Simulation summary

Ta$_8$CuAu$_3$ in P4/mmm; r²SCAN; enthalpy of formation: 0.11 eV atom⁻¹